Computed values

[r2SCAN+rVV10] CdTe₃ (#9): mean atomic volume = 32 Å³/atom
[Boltzmann equation in r2SCAN] TiSi2O6 (C2/c): r2SCAN BTE coherent share of κ_lat at 300 K = 4.26 %, κL anisotropy (max/min) at 300 K from the r²SCAN phonon BTE = 1.60, minimum principal component of κph(300 K) from the BTE at the r²SCAN level = 8.83 W/(m·K), r2SCAN Boltzmann-equation mean phonon linewidth relative to frequency at 300 K = 1.19 %, mean κ_lat at T = 300 K obtained by solving the phonon Boltzmann equation with r2SCAN force constants = 10.67 W/(m·K), average lattice thermal conductivity at 300 K for a grain size of 20 nm (r2SCAN) = 4.7 W/(m·K)